We ran MS-PBEl on Y3Cu4Ge4 in Immm (remark: doubtful: it includes the strain energy of another functional's geometry) and found that its enthalpy of formation is -0.70 eV/atom.